Crystal & Space group & Method & ΔE$_Q$(⁵⁷Fe) [mm/s] \\
\hline
FeMgGe$_2$O$_6$ & #15 & r²SCAN & 2.03 \\
FeRb$_3$O$_3$ & #12 & r²SCAN & 1.34 \\